Calculated properties

Ir2TiSn (space group I4/mmm) by r2SCAN -> elastic constant C11 332 GPa, elastic constant C12 203 GPa, elastic constant C13 164 GPa, elastic constant C33 409 GPa, elastic constant C44 88.4 GPa, elastic constant C66 176 GPa
La2Rh4Bi3 (space group Cmce, No. 64) by r2SCAN -> volume per atom 22.0 Å³/atom
Pd3B (space group P6322, No. 182) by r2SCAN -> reflectance at a wavelength of 450 nm 51 %, reflectance at a wavelength of 550 nm 57 %, reflectance at a wavelength of 633 nm 60 %, reflectance at a wavelength of 650 nm 61 %
NaPbScF6 (space group P-31c, No. 163) by HSE06 -> computed E_gap 6.67 eV